DFT results

Task: estimate the HSE06 result for the neutral Hf vacancy in monoclinic Tl2PbHfSe4 (No. 15) (32-atom supercell, referenced to the pure elements) (remark: doubtful: it includes the strain energy of another functional's geometry).
Answer: ΔE_f 7.1 eV